{"formula": "GeS2", "sg": "I-42d", "case": "Na substituting for Ge, 1 in 10", "xc": "MS-B86bl", "remark": "doubtful: it includes the strain energy of another functional's geometry", "substitution energy [eV]": 1.50}
{"formula": "LaYNi7", "sg": "R3m, No. 160", "xc": "MACE-MPA-0 (machine-learned potential)", "volume [Å³ per atom]": 14.7}
{"formula": "Ti2TaSn", "sg": "P42/mmc, No. 131", "case": "neutral antisite Ti on the Ta sublattice, 32-site supercell", "xc": "r2SCAN+SOC", "density of states within about 0.4 eV of the Fermi level [states/eV per atom]": 1.321}
{"formula": "Sr6Sb3O2", "sg": "I4/mmm, No. 139", "xc": "DFT-r2SCAN", "volume [Å³ per atom]": 30.2}
{"formula": "BaZn3Ga4", "sg": "P4/mmm", "xc": "DFT-r2SCAN", "lattice constant a [Å]": 4.451, "lattice constant c [Å]": 8.159}
{"formula": "BaZnIn", "sg": "C2/m, No. 12", "case": "(010) facet, film 7.5 angstroms in thickness", "xc": "DFT-r2SCAN", "density of states within about 0.2 eV of the Fermi level [states/eV per atom]": 0.731}
{"formula": "Co3Si2", "sg": "P-3m1", "case": "(10-10) surface, 9.7 Å film", "xc": "DFT-r2SCAN", "remark": "doubtful: it includes the strain energy of another functional's geometry", "surface energy [J/m²]": 3.07}
{"formula": "HfNi2ZnAl4", "sg": "I4/mmm, No. 139", "case": "W incorporated on the Hf sublattice, substitution level 1/4", "xc": "DFT-PBEsol", "substitution energy [eV]": 1.17}
{"formula": "TiWCr2N2", "sg": "P4mm", "case": "(110) surface, 8.3 Å film", "xc": "r2SCAN+rVV10", "work function [eV]": 3.95}
{"formula": "CeCo2P2", "sg": "I4/mmm", "xc": "OFR2", "density of states within about 0.4 eV of the Fermi level [states/eV per atom]": 0.996, "spin polarisation near the Fermi level [%]": -22.87, "largest spin moment on one atom [μB]": 0.778}
{"formula": "Mg3Sc4Al", "sg": "P4/mmm, No. 123", "case": "(110) facet, film 12.3 angstroms in thickness", "xc": "DFT-r2SCAN", "density of states within about 0.2 eV of the Fermi level [states/eV per atom]": 1.129}
{"formula": "Pd4Pt4Sn", "sg": "I4/mmm, No. 139", "xc": "PBEsol+DMFT", "largest lasting moment of a d shell in the paramagnet [μB]": 0.058, "largest instantaneous moment of a d shell [μB]": 0.726, "mass enhancement of the quasiparticles": 1.050}
{"formula": "Ir2Ni", "sg": "Immm, No. 71", "case": "(110) facet, film 13.0 angstroms in thickness", "xc": "DFT-r2SCAN", "surface energy [J/m²]": 2.32}
{"formula": "TaNbO5", "sg": "P21/m, No. 11", "case": "(010) facet, film 3.8 angstroms in thickness", "xc": "DFT-r2SCAN", "ionization potential [eV]": 7.06}
{"formula": "Ti2WNi", "sg": "Fm-3m, No. 225", "case": "Zr incorporated on the Ti sublattice, substitution level 1/16", "xc": "DFT-r2SCAN", "lattice constant a [Å]": 6.173, "mean distance from the doped site to its 8 nearest neighbours [Å]": 2.722, "change in volume per atom [%]": 1.327}
{"formula": "HfTa2MoC4", "sg": "C2/m", "case": "(010) surface, 7.9 Å film", "xc": "DFT-r2SCAN", "surface energy [J/m²]": 3.33}
{"formula": "ZrTiW2Si8", "sg": "C222", "case": "neutral Si vacancy (next to 9 Si, 1 Ti, 2 W and 2 Zr), 24-atom cell, from the pure elements", "xc": "DFT-r2SCAN", "defect formation energy [eV]": 1.44}
{"formula": "Mg4SeTe3", "sg": "R3m, No. 160", "case": "Bi incorporated on the Se sublattice, substitution level 1/4", "xc": "mBEEF", "remark": "doubtful: it includes the strain energy of another functional's geometry", "substitution energy [eV]": 3.53}
{"formula": "Pd6AuIn8", "sg": "R-3, No. 148", "case": "(10-11) facet, film 12.5 angstroms in thickness", "xc": "DFT-HSE06", "theoretical band gap [eV]": 0.00}
{"formula": "Ti3In3Al2", "case": "(10-10) film, about 13 Å thick (on the ordered crystal's own axes)", "xc": "SOGGA", "work function [eV]": 3.90}
{"formula": "Nb3Ni5Sb5", "sg": "C2, No. 5", "xc": "DFT-PBEsol", "energy of formation [eV per atom]": -0.32}
{"formula": "Sc3BiTe2", "case": "(001)-cut slab, ~12 Å thick, indexed on the ordered crystal's axes, outermost Te replaced by S", "xc": "DFT-HSE06", "work function [eV]": 3.01}
{"formula": "MnHfF6", "sg": "R-3, No. 148", "xc": "DFT-PBEsol", "elastic constant C44 [GPa]": 25.94, "largest spin moment on one atom [μB]": 4.370, "Poisson's ratio (Hill average)": 0.031, "longitudinal speed of sound in a polycrystal [km/s]": 3.026, "transverse speed of sound in a polycrystal [km/s]": 2.105, "elastic Debye temperature [K]": 264.3}
{"formula": "BaIr2Sn2", "sg": "Cmme", "case": "Ni substituting for Ir (4-fold site), 1 in 12", "xc": "SG4", "density of states within about 0.4 eV of the Fermi level [states/eV per atom]": 0.634}